DFT results

## Pt4AlSn3Te4 (P1), (010) surface, slab: large
RPBE results
adsorption energy of O by RPBE: 0.76 eV
adsorption energy of CO by RPBE: -0.71 eV
adsorption energy of O less that of CO by RPBE: 1.47 eV

## Ba2FeS4 (Pnma), neutral S vacancy
r2SCAN+rVV10 results
change of the net moment by a vacancy: 0.24 μB

## GaAl3O6 (Pc)
r²SCAN results
shear modulus: 147 GPa
Young's modulus: 369 GPa

## Cs6TaO4 (C2221), (131) surface
r2SCAN+rVV10 results
remark: perhaps lowered by a distortion
surface energy: 0.1 J/m2